Simulation summary

* SiPb(10$\bar{1}$0) slab [P6$_3$mc, no. 186], t$_{film}$ = 11.5 Å: GGA-PBE γ$_{surf}$ 0.50 J/m^2
* MgHg$_2$(0 0 1) slab [C2/m, no. 12], t$_{film}$ = 13.5 Å: GGA-PBEsol (remark: doubtful: the cells may differ in a second way, such as a distortion that only some of them made, so their differences needn't come from the stated change) γ$_{surf}$ 0.67 J/m^2
* dititanium nitride(11$\bar{2}$0) slab [R$\bar{3}$m, no. 166], t$_{film}$ = 7.5 Å: PET-MAD-S 1.6 (machine-learned potential) γ$_{surf}$ 3.04 J/m^2
* LaNi2Ge2 [I4/mmm], (100) surface, 6.2 Å film: PET-MAD-S 1.6 (machine-learned potential) γ$_{surf}$ 1.37 J/m^2